First-principles data

| compound | symmetry | system | theory | remark | result |
|---|---|---|---|---|---|
| InGaZnO4 | P2/m | Al on Zn's site next to a vacancy of In, with its cations ordered, on the In site with 6 O neighbours at a mean 2.19 Å, net spin 1 μB at charge +1 and 2 μB at charge 0, in a metastable form at charge +1 | HSE | the same atoms are lower as another defect; may be a broken-symmetry spin state; one charge is never the lowest (negative U); the spin is unsure; such values missed their lab check | effective phonon energy ħΩ in charge state +1, along the +1/0 configuration coordinate 26 meV; E_rel (q = 0, from the q = +1 geometry) 1.21 eV; Huang–Rhys factor on the q = 0 potential energy surface, starting from the q = +1 structure 34; effective phonon energy ħΩ in charge state 0, along the +1/0 configuration coordinate 31 meV |
| SiO2(101) (α-cristobalite, 4.9 single silanols/nm²) | - | reaction O-AlMe2* + H2 → O-AlHMe* + CH4 (co-reactant's ligand exchange; following O-H* + AlMe3 → O-AlMe2* + CH4; the grafted Al is bonded to one O and one OH of the surface), 1.63 nm² supercell | RPBE//r2SCAN+rVV10 | not checked against measurements; includes a rearrangement after desorption | desorption energy of the gas-phase product -0.62 eV |
| wurtzite GaN | - | As in an interstitial position (As_i), q = +3, defect density 1×10²⁰ cm⁻³, without phonon-carrier scattering, orientational average | r2SCAN + T-matrix and Boltzmann transport | this method missed its lab check on dopants that give free carriers; the defect's scattering is probably a little low | κ_lat(200 K) 90.5 W m-1 K-1; κ_lat(400 K) 55.7 W m-1 K-1; κ_lat(600 K) 43.2 W m-1 K-1 |
| vacancy-compensated Ba-doped Hf0.25Zr0.75O2 in the antipolar Pbca structure, 3.12% Ba on cation sites, 1.56% V_O on O sites | - | σ = 0, single SQS configuration, Zr24Hf7BaO63 | HSE06 on r2SCAN+rVV10 geometries | not checked against measurements | theoretical band gap (counting any defect levels) 5.42 eV |
| Si2H6 adsorption on the pristine TiN(111) slab with Ti termination | - | coverage 1.08 per nm², reacted: split into Si2H3 (on Ti) and 3 × H (on Ti), 3 Si-H bonds opened | r2SCAN+rVV10 | this method missed its lab check; the slab's magnetism is unchecked; the slab's magnetism is probably much exaggerated; other products may be lower | reactive adsorption energy from the gas (negative if exothermic) -7.44 eV |
| substrate-free HfO2 film 8 cation layers thick, cut parallel to the (210) plane of the antipolar Pbca crystal | - | indexing cell 10.0 Å × 5.2 Å × 5.0 Å, H2O uptake of 6 per 73 Å² per side | one-shot HSE06 on r2SCAN+rVV10 orbitals and geometries | not checked against measurements; sensitive to the arrangement of H; the k-mesh can miss a band edge | bulk-referenced electron affinity (average of the two surfaces) 0.96 eV |
| sinoite (Si2N2O) | - | Ni-on-Si substitution (Ni_Si), net magnetization 3 μB (q = -1), 2 μB (q = -2) | r²SCAN | from an extrapolated curve; such barriers missed their lab check, and real ones can be far lower | height of the crossing point above the initial-state minimum in the configuration coordinate diagram, electron capture at q = -1 1.05 eV; hole capture barrier Eb (classical, CCD, initial charge state q = -2) 1.87 eV |
| bare AlSb(110) | - | neutral Bi atom on Sb's site, 1.61 nm² surface cell | HSE06-D3(BJ)//r2SCAN+rVV10 | r2SCAN+rVV10 missed its lab check | surface segregation energy referenced to layer 6, negative if favored -0.29 eV; E(layer 2) − E(layer 6) -0.01 eV; segregation energy from the 6th to the 3rd atomic layer, negative if favorable -0.02 eV; ΔE(6→4), negative when favorable 0.00 eV |
| the reaction N2O* → N2* + O* on Ru(0001) precovered with 1.3 dmbd per nm² | - | 1.59 nm² cell, dmbd: 2,3-dimethylbutadiene | RPBE//rev-vdW-DF2 | the clean surface's value is doubtful; the clean surface's cell may differ in width | ΔEa,app (covered − clean), with gas-phase reference states 0.05 eV |
| monoclinic ZrO2 | P21/c, monoclinic | Nb–O defect pair (Nb_Zr–O_i), charge 0, spin 1/2, about C1 symmetry, nucleus: O with 3 Zr at 2.04 to 2.18 Å, 2.56 Å from the atom with the most spin | r2SCAN on HSE06 geometries | this charge is never the stable one | ¹⁷O CQ -0.76 MHz; N↑ − N↓ in the atom's Voronoi cell 0.034 electrons |
| wurtzite AlN | - | Ga–vacancy defect pair (Ga_Al–V_Al), charge -1, spin 1, about C1 symmetry, nucleus: Al with 4 N at 1.87 to 1.90 Å, 1.87 Å from the atom with the most spin | HSE | the isotropic part lacks core polarization | ²⁷Al isotropic hyperfine coupling constant -14.2 MHz; ²⁷Al anisotropic hyperfine constant b (A∥ = a + 2b) 0.55 MHz |
| zinc-blende GaAs | F-43m, cubic | K hopping between interstitial positions, path: the lowest for long-range travel, charge +1 | GGA-PBEsol | the same calculation in r2SCAN missed its lab check | lowest principal component of the activation elastic dipole tensor, transition state minus the orientation average of the ground state (positive if the crystal expands) -4.6 eV; ΔP2 (ΔP1 ≤ ΔP2 ≤ ΔP3), principal values of the saddle-point elastic dipole minus the orientation-averaged ground-state dipole, positive = expansive -4.0 eV; ΔP_max, largest principal elastic dipole of the transition state after subtracting the orientation-averaged ground-state dipole (positive for dilatation of the crystal) 10.8 eV |
| non-crystalline TiO2 | - | reaction Ti-O + HBr → Ti-Br + H-O of one molecule with one Ti-O bond, avg. over 2 typical bond sites | r2SCAN on r2SCAN+rVV10 geometries | the same calculation in r2SCAN+rVV10 missed its lab check on reaction energies; a learned potential made the glass; the search is unsure in glasses with a metal; many such bonds gave no path; at some sites the attacked bond doesn't fully break | reaction energy ΔE referenced to the isolated molecule and the bare glass, negative if favorable 2.15 eV |
| N-on-O substitutional defect near the amorphous Al2O3/amorphous In3GaZn2O8 heterointerface | - | distance from interface 1 into the amorphous In3GaZn2O8: 2.4 Å | TASK | one site in one model; a metastable level in HSE06; the glass itself may hold the carrier; includes a wider rearrangement of the stack; the same calculation in HSE06 missed its lab check | (+4/+3) charge transition level above the VBM of amorphous In3GaZn2O8 0.55 eV; (+3/+2) charge transition level above the VBM of amorphous In3GaZn2O8 1.25 eV; (+2/+1) charge transition level above the VBM of amorphous In3GaZn2O8 1.56 eV; (+1/0) charge transition level above the VBM of amorphous In3GaZn2O8 0.29 eV |
| interstitial O near the Al2O3/Al0.25Ga0.75N(0001) interface | - | 4.8 Å into the Al0.25Ga0.75N from interface 1, the Ga face, (0001), of Al0.25Ga0.75N against Al2O3, bonded to 2 Al + 2 Ga at charge +2, bonded to 3 Al at charge -2 | HSE | one site in one model; shallow levels aren't counted; includes a wider rearrangement of the stack; the defect moves or rebonds away from this site | stable charge state at the VBM of Al0.25Ga0.75N 2 e; stable charge state at the CBM of Al0.25Ga0.75N -2 e |
| (SH + H)/Ge(100)-(2×1) with one pair on every dimer and all pairs oriented alike along the row | - | band of the umbrella of CH3 bonded to N (6 modes per cell) at the reacting site after the step S-H* + Hf(NMe2)4 → S-Hf(NMe2)3* + HNMe2, cell area 1.3 nm² | r2SCAN+rVV10 | not checked against measurements; the product may have lower forms | absolute IR intensity A per cell (E-field perpendicular to the surface) 4.4 km/mol |